DFT results

Crystal, Symmetry, Case, Functional, Remark, Result, observed
LuZnAsO, No. 166, -, r2SCAN+D3(BJ), -, hole mass (harmonic mean over directions) 0.310 m_e, -
InRhF6, No. 148, -, N12, doubtful, hole mass (harmonic mean over directions) 6.657 m_e, -
MgCdHgTe3, Imm2, -, rMGGAC, -, hole mass (harmonic mean over directions) 0.356 m_e, -
CsRb2AuC4N4, No. 9, -, DFT-r2SCAN, doubtful, hole mass (harmonic mean over directions) 7.955 m_e, -
PbZn3S3Te, No. 156, -, DFT-r2SCAN, -, hole mass (harmonic mean over directions) 0.357 m_e, -
PbCdSSe, No. 156, -, DFT-r2SCAN, -, hole mass (harmonic mean over directions) 0.809 m_e, -
PbHg4S5, No. 44, -, DFT-PBEsol, -, hole mass (harmonic mean over directions) 1.769 m_e, -
BaSrBiSbO6, No. 8, -, DFT-PBEsol, -, hole mass (harmonic mean over directions) 0.987 m_e; highest zone-centre vibration of the computed cell 650.6 cm⁻¹, -
BiSc3In2N6, No. 156, -, SOGGA, -, hole mass (harmonic mean over directions) 0.558 m_e, -
Tl3NbO4, No. 44, -, DFT-r2SCAN, -, hole mass (harmonic mean over directions) 0.996 m_e, -
ordered Cs0.4Na0.6H, No. 12, -, DFT-r2SCAN, doubtful, hole mass (harmonic mean over directions) 1.608 m_e, -
half-Heusler HfRhBi, -, -, DFT-PBEsol, -, hole mass (harmonic mean over directions) 0.211 m_e; shear modulus (Hill average) 55.96 GPa; Young's modulus (Hill average) 148.2 GPa; elastic constant C11 216.1 GPa; elastic constant C12 101.9 GPa, -
CsSnF2Br, No. 8, -, TASK, -, hole mass (harmonic mean over directions) 0.874 m_e, -
NaTlO2, No. 160, -, DFT-PBEsol, -, hole mass (harmonic mean over directions) 1.195 m_e; elastic constant C11 158.7 GPa; elastic constant C12 67.80 GPa; elastic constant C13 30.29 GPa; elastic constant C33 153.3 GPa, -
Lu2InF7, No. 65, -, DFT-r2SCAN, -, hole mass (harmonic mean over directions) 3.729 m_e; highest zone-centre vibration of the computed cell 525.7 cm⁻¹, -
Sn2HgO2Cl2, No. 12, -, DFT (LDA), doubtful, hole mass (harmonic mean over directions) 1.123 m_e, -
Mg2GeO4, No. 164, -, DFT-PBEsol, -, hole mass (harmonic mean over directions) 5.628 m_e; shear modulus (Hill average) 63.75 GPa; Young's modulus (Hill average) 161.4 GPa; elastic constant C11 173.6 GPa; elastic constant C12 72.97 GPa; elastic constant C13 61.92 GPa, "Mg2GeO4 (spinel, Fd-3m): shear modulus 110 GPa (single crystal, 298 K)"
ordered CdS0.625Te0.375, No. 156, -, DFT-r2SCAN, doubtful: the gap is so narrow that the bands may be inverted, hole mass (harmonic mean over directions) 0.274 m_e, -
RbAuSeS, No. 26, -, r2SCAN+rVV10, doubtful, hole mass (harmonic mean over directions) 4.101 m_e, -
ordered Rb0.8Cs0.2H, No. 166, -, r2SCAN+D4, doubtful, hole mass (harmonic mean over directions) 0.885 m_e, -
CuAgZnTiS4, I-4, -, DFT-PBEsol, -, hole mass (harmonic mean over directions) 1.779 m_e; shear modulus (Hill average) 16.25 GPa; Young's modulus (Hill average) 45.67 GPa; elastic constant C11 98.76 GPa; elastic constant C12 78.73 GPa, -
ordered Mg0.75Hg0.25Te, No. 6, -, DFT-r2SCAN, -, hole mass (harmonic mean over directions) 0.366 m_e, -
Ba3SnS4O, R3m, -, DFT-PBEsol, -, hole mass (harmonic mean over directions) 0.945 m_e; shear modulus (Hill average) 12.35 GPa; Young's modulus (Hill average) 33.60 GPa; elastic constant C11 70.10 GPa; elastic constant C12 48.98 GPa, -
BaLa2HfO6, No. 146, -, DFT-PBEsol, -, hole mass (harmonic mean over directions) 1.631 m_e; shear modulus (Hill average) 38.15 GPa; Young's modulus (Hill average) 102.2 GPa; elastic constant C11 208.0 GPa; elastic constant C12 123.2 GPa, -
W4Se3STe4, No. 6, -, r2SCAN+rVV10, -, hole mass (harmonic mean over directions) 0.921 m_e; highest zone-centre vibration of the computed cell 372.1 cm⁻¹; energy of mixing from WSTe and WSeTe in the R3m structure -0.207 meV/atom, -
BiSb3Se2Te4, No. 6, -, r2SCAN+D3(BJ), doubtful: the gap is so narrow that the bands may be inverted, hole mass (harmonic mean over directions) 0.120 m_e, -
Ba4Zr3O10, No. 139, -, DFT-PBEsol, doubtful, hole mass (harmonic mean over directions) 1.442 m_e, -
Au3SiF7, Cm, -, DFT (LDA), doubtful, hole mass (harmonic mean over directions) 1.793 m_e, -
K3NaH2O2Cl2, No. 6, -, DFT-HSE06, -, hole mass (harmonic mean over directions) 2.760 m_e, -
Cd2ZnSe2Te, No. 119, -, DFT-PBEsol, -, hole mass (harmonic mean over directions) 0.137 m_e; shear modulus (Hill average) 17.14 GPa; Young's modulus (Hill average) 46.26 GPa; elastic constant C11 80.09 GPa; elastic constant C12 29.82 GPa, -
rock-salt CsF, -, +2.25% biaxial strain in the (001) plane, WC, -, "hole mass (harmonic mean over directions) 1.809 m_e; energy relative to the unstrained cell 4.074 meV/atom; mean in-plane stress, positive in tension 0.995 GPa", -
MgThN2, No. 59, -, revTPSS, -, hole mass (harmonic mean over directions) 1.187 m_e, -